Computed values

Fr2Mg2Te3 (C2/m, no. 12)
functional: r2SCAN+rVV10
electric field gradient (EFG) V_zz at francium nuclei: 15.8 ×10²¹ V/m²
quadrupole asymmetry parameter for francium: 0.93
electric field gradient (EFG) V_zz at magnesium nuclei: -0.48 ×10²¹ V/m²
quadrupole asymmetry parameter for magnesium: 0.78
absolute value of eQV_zz/h at the magnesium nucleus: 2.33 MHz
highest ν_NQR(Mg): 0.639 MHz